Computed values

Crystal & Symmetry & Case & Theory & Remark & Calculated band-gap energy [eV] & experiment \\
\hline
Rb4CuAu3O8 & Cm & at 2 GPa & HSE06 & doubtful: two programs disagree under PBEsol & 2.5 & - \\
IrNi$_5$ & P$\bar{6}$2m, #189 & - & HSE06 & - & 0.0 & - \\
Ag$_4$CdHgSn$_2$S$_4$Se$_4$ & P1, #1 & - & HSE12s & - & 1.0 & - \\
Ta$_3$Cr$_2$Mo$_4$ & P$\bar{3}$m1, #164 & - & optB88-vdW & - & 0.0 & - \\
LaIrSi & P2$_1$3, #198 & - & HSE06 & - & 0.0 & band gap 0 eV (LaIrSi (ZrOS) type, a metal, no gap) \\
Cs$_2$RbAsF$_6$ & Fm$\bar{3}$m, #225 & - & LDA & - & 4.3 & - \\
AlNbF$_8$ & Amm2, #38 & - & rev-vdW-DF2 & - & 4.2 & - \\
Lu$_2$SeO$_5$ & Aem2, #39 & - & optPBE-vdW & doubtful: the cell isn't fully relaxed & 2.9 & - \\